Computed values

Within PET-OMat-S (machine-learned potential), cadmium manganese sulfide (Cd3MnS4) [No. 38] is found to have a softest optical mode frequency at q = 0 (negative if unstable) of 37.68 1/cm.